Simulation summary

TiAsPO6F2 (P3m1, no. 156) by HLE17 (remark: doubtful) => reciprocal of the direction-averaged inverse hole effective mass 2.425 m₀
SnCaSe2 (R-3m, no. 166) by r²SCAN => reciprocal of the direction-averaged inverse hole effective mass 0.273 m₀, modulus of rigidity (Hill average) 30.81 GPa, Young's modulus (Voigt–Reuss–Hill average) 77.25 GPa, second-order elastic constant C11 88.72 GPa, second-order elastic constant C12 27.20 GPa